First-principles data

crystal & case & functional & remark & result \\
\hline
Si4O5N2 on Si(001) & O vacancy (charge 0; 4.8 Å into the amorphous Si4O5N2 from the interface; nearest its centre are Si at 1.4 Å, Si at 1.4 Å and O at 2.4 Å) in a stack & PBEsol on HSE06 geometries & atoms' shifts narrowly missed their lab check; one small model of the interface & average initial-state Si 2p BE shift due to the defect for 2 atoms 3.5 Å from its center 0.04 eV \\
amorphous In-Ga-Zn oxide (In:Ga:Zn = 4:2:3) & In atom (bonded to 5 O at 2.04 to 2.19 Å), defect-free, quenched sample 2 & LAK on r2SCAN geometries & such values missed their lab check, which had only other elements; a learned potential made the glass & nuclear quadrupole interaction constant C_Q(¹¹⁵In) 212 MHz \\